According to binary-encounter-Bethe (BEB) theory on Hartree-Fock orbitals with an ωB97M-V threshold, gaseous CrOCl4 (name: tetrachlorooxochromium) (remark: not checked against measurements; its ionization threshold is unsure; Hartree-Fock's electronic state may differ from DFT's; spin-contaminated) has a peak total electron-impact ionization cross section of 15.2 Å² and an electron energy at the peak of the ionization cross section of 82 eV.
According to LAK on r2SCAN geometries, an In atom (neighbours O at 2.19, 2.20, 2.22, 2.24 and 2.32 Å; nearest metal Zn at 3.05 Å; 1.97 Å from the defect) with the most spin in its sphere at an O vacancy (charge +1; the missing O was bonded to 2 In and 1 Ga; nearest metals In at 2.0 Å, Ga at 2.0 Å, In at 2.1 Å, Ga at 3.3 Å and Zn at 3.5 Å) in melt-quenched amorphous InGaZnO4 (quench rate 3 K/ps) (remark: a learned potential made the glass; it may ionize in a larger cell; this form is never the stable one in HSE06) has a net s spin on the atom (in its PAW sphere) of 0.119 electrons, a net p spin on the atom (in its PAW sphere) of 0.067 electrons and a net d spin on the atom (in its PAW sphere) of 0.002 electrons.
At the optB88-vdW//rev-vdW-DF2 level, NiCp(NO) adsorbed on Si-terminated NiSi2(111) (remark: the same calculation in rev-vdW-DF2 missed its lab check on binding energies) shows a harmonic free energy of adsorption at 10 Pa (200 °C) of -0.40 eV, a harmonic free energy of adsorption at 10 Pa (300 °C) of -0.13 eV and a harmonic free energy of adsorption at 10 Pa (400 °C) of 0.14 eV.
According to rev-vdW-DF2, P2* on Al-terminated Al3Ta(110) has a net Bader charge on the adsorbate of -2.48 e, a work function change on adsorption (one adsorbate per 1.4 nm²) of 0.26 eV and a highest harmonic wavenumber of the adsorbate of 383 cm-1.
According to transition-state theory on rev-vdW-DF2//r2SCAN+rVV10, the reaction O-H* + Ru(tmm)(CO)3 → O-Ru(CO)3(tmm·H)* (Ru(tmm)(CO)3 = tricarbonyl(trimethylenemethane)ruthenium) at a full inhibitor layer of 3-hexyne (bound by hexyne + H* → C6H11*; 3.0 per nm²) on hydroxylated monoclinic ZrO2(-111), with 4.5 bridging OH per nm² (1.33 nm² cell, gas at 10 Pa) (remark: not checked against measurements; a higher saddle may lie on the way; with estimated vibrations) has a Arrhenius activation energy of the reaction from the adsorbed state (250 °C) of 3.54 eV, a log10 of the rate constant of the reaction from the adsorbed state in s⁻¹ (250 °C) of -20.9, a log10 of the reverse rate constant in s⁻¹ (250 °C) of 6.7 and a log10 of the forward rate per site in s⁻¹, ignoring the reverse reaction (250 °C) of -31.9.
At the ωB97M-V/SMD//B3LYP-D4 level, HF-mediated Ta–O bond scission in the Ta2O5 model cluster TaO(OH)2-OTaO(OH)2 in water (3 additional explicit H₂O, etchant at 1 mol L⁻¹, path starting with binding of the new group at the metal center) (remark: this method missed its lab check; the metal has fewer neighbors than in many solids, so may react far more easily than its film; the metal may hold too few waters; ωB97M-V's barriers on metals are below measured ones; forms with a further bridge, which can be much lower, were left out) shows a Gibbs energy barrier at 25 °C (largest rise from the reactants or any minimum reached first) of 94.1 kJ/mol and a log10 of the Eyring rate per bond in s⁻¹ (25 °C, 1 mol/L of etchant) of -3.7.
At the rev-vdW-DF2//r2SCAN+rVV10 level, the reaction Ga* + 3 F* + 2 CH4(g) → Ga vacancy + GaF(CH3)2(g) + 2 HF(g) at a top Ga atom (originally bonded to 5 F) on GaF3(01-12) at its fivefold site (2.01 nm² cell) (remark: r2SCAN+rVV10 missed its lab check on which materials etch) shows an overall reaction energy per atom removed of 5.21 eV.
At the DFT-r2SCAN level, B at the coincidence interface of Ru(0001) with N-terminated WC-type TaN(0001) (substituting on the most open Ru site, one solute atom per 1.01 nm², matched at 16:13 surface cells, rotated by 13.9°, TaN strained by 2.2% and 2.2%) (remark: not checked against measurements; an idealized interface, with no sites tried inside the TaN) shows a segregation energy from an interstitial site in bulk Ru (negative if bound) of 0.72 eV.
At the r2SCAN+rVV10//rev-vdW-DF2 level, the formation of SiH3SiH2* and SiH3* from Si3H8* on (021)-oriented C49-TiSi2 with silicon termination (axis convention a < c < b) (remark: the same calculation in rev-vdW-DF2 missed its lab check; further bonds break past the saddle) shows an energy of the transition state relative to the gas-phase reactant of -0.90 eV.
According to PBE0-D3(BJ) on a saddle from the learned potential OrbMol-v2, the gas-phase ligand exchange CoCp(CO)2 + AlH3 → CoH(CO)2 + AlH2Cp (remark: not checked against measurements; DFT didn't confirm this saddle) has a transition-state electronic energy relative to the separated reactants (singlet path, step 1 of 2) of 12.2 kJ/mol.
According to r2SCAN with HSE06 band edges, interstitial Ru in zinc-blende AlP (F-43m) (remark: a lower state may be missing; such peaks were too low in GaN) has an emission peak if radiative (electron capture at charge +2) of 1.12 eV.
At the DFT-PBEsol level, an adsorbed Mo monomer on a pseudomorphic Rh double layer on Ir(111) (remark: the added element's arrangement is assumed) shows a distance to the nearest Rh atom (at the easiest hop's saddle) of 2.22 Å, a height above the clean surface's outermost atom (at the easiest hop's saddle) of 1.59 Å, a Bader charge (at the easiest hop's saddle) of 0.69 e and a magnitude of its Hirshfeld spin moment (at the easiest hop's saddle) of 0.00 μB.
At the HISS level, an O vacancy near the amorphous-Al2O3/bixbyite-In2O3(001) interface (7.3 Å past interface 1 into the bixbyite In2O3) (remark: one site in one model; shallow levels aren't counted) shows a stable charge with the Fermi level at the VBM of bixbyite In2O3 of 2 e and a stable charge with the Fermi level at the CBM of bixbyite In2O3 of 0.00 e.
At the LDA on r2SCAN geometries level, 1/2[1-10](111) slip in carbon (Fd-3m) (shuffle set, 3% compressive strain normal to the slip plane, including work against the constant normal stress) (remark: not checked against measurements) shows a unstable stacking fault energy (also relaxed sideways) of 10174 mJ/m².
According to PBEsol ΔSCF on r2SCAN+rVV10 geometries, a C atom (bonded to 3 H and Si; one of 3 alike) of intact adsorbed trimethyl(pyrrolidino)silane on clean TiN(100) slab (coverage = 0.86/nm2) (remark: its lab check passed, but had no case like this; the hole is probably overscreened in this small cell) has a core-level C 1s binding energy (from the Fermi level, calibrated to one measured line) of 285.51 eV.
According to rev-vdW-DF2//r2SCAN+rVV10, the reaction O(surface) + 2 HF(g) → 2 F(surface) + H2O(g) on fluorinated wz-ZnO(0001) (initially 5.6 μ-F/nm²) with 0.9 O/nm² replaced at 2 F per O (1.08 nm² surface cell) (remark: not checked against measurements; a rebuilt layer, which a real surface needn't reach; the polar slab has an unscreened field) has a mean reaction energy (from zero up to this coverage) of -1.59 eV.
At the ωB97X-D3(BJ) level, gaseous ScCl2⁺ (singlet, cation of: scandium dichloride) shows a Sc-Cl distance (center to ligand) of 2.181 Å and a Cl-Sc-Cl angle of 117 degrees.
According to r2SCAN on r2SCAN+rVV10 geometries, a C atom (in C3H9AlNO; bonded to 3 H and C; one of 2 alike) of the adsorbed product of the step N-AlMe(OiPr)* + NH3 → N-Al(NH2)(OiPr)* + CH4 (earlier: AlMe2(OiPr) monomer binds at N-H and loses Me as CH4) on AlN(10-10), with one NH2 on each top Al and one H on each top N (coverage 1.08 per nm²) (remark: the product may have lower forms) has a Bader charge of C (ground state) of 0.00 e, a Bader charge of C (with the core hole, counting its charge) of -1.10 e, an adsorbate's gain of Bader electrons with the core hole (which overstates the charge transfer) of 0.09 and a range of the initial-state C 1s shifts over the like atoms (highest less lowest) of 0.06 eV.
According to optB88-vdW//rev-vdW-DF2, SiCl3CH3(a) → SiCl2CH3(a) + Cl(a) on the Si-terminated (10-12) face of TaSi2 (remark: the same calculation in rev-vdW-DF2 missed its lab check) has an activation barrier from the adsorbed reactant of 0.62 eV and an energy of the transition state relative to the gas-phase reactant of 0.08 eV.
At the HSE06-D3(BJ)//r2SCAN+rVV10 level, the reaction O-H* + ZrCp(NMe2)3 → O-Zr(C5H5)(NMe2)2* + HNMe2 (first ligand exchange) on amorphous HfO2 surface with an OH density of 6.7 nm⁻² (1.19 nm² surface cell) (remark: not checked against measurements; one patch of a glass that a learned potential made) shows an adsorption energy before reaction (negative if bound) of -1.65 eV and a reaction energy (from the separated reactants to the separated products, at the best site found) of -2.11 eV.
According to transition-state theory on optB88-vdW//r2SCAN+rVV10, the reaction O-H* + MoO2Cl2 → O-MoO2Cl* + HCl at a full inhibitor layer of bis(dimethylamino)dimethylsilane (bound by SiMe2(NMe2)2 + H* → SiC4H12N* + C2H7N; 2.1 per nm²), less one molecule per cell, on amorphous SiO2 with 4.1 OH per nm² (1.45 nm² cell, gas at 10 Pa) (remark: not checked against measurements; a higher saddle may lie on the way; an unconfirmed saddle; one patch of a glass that a learned potential made; the reference layer relaxed to a lower form; the slab has a lower form; with estimated vibrations) has a Arrhenius activation energy of the reaction from the adsorbed state (400 °C) of 0.80 eV, a log10 of the rate constant of the reaction from the adsorbed state in s⁻¹ (400 °C) of 7.3, a log10 of the reverse rate constant in s⁻¹ (400 °C) of 11.4 and a log10 of the reaction probability per collision (400 °C) of -5.4.
At the DFT-HSE06 level, the tetragonal P42/nmc phase of ZrO2 with 4.69% of the O sublattice left vacant without charge compensation (Zr32O61 cell at its equilibrium lattice parameters) (remark: not checked against measurements) shows a shortest edge of the pseudocubic cell of 5.066 Å, a middle edge of the pseudocubic cell of 5.067 Å and a longest edge of the pseudocubic cell of 5.182 Å.
According to rev-vdW-DF2, the decomposition of adsorbed SiH2CH3 to adsorbed SiHCH3 and adsorbed H on the silicon-terminated (10-11) face of hexagonal MoSi2 (remark: this method missed its lab check) has an activation barrier from the adsorbed reactant of 0.24 eV.
At the RPBE level, W in the Σ7 (0001) twist grain boundary of HCP Ru (area per solute atom of 1.33 nm²) (remark: only its sign in r2SCAN was checked against measurements) shows a Rice-Wang change in the work of separation per solute atom (negative if embrittling) (solute left where the cleavage finds it) of 0.25 eV.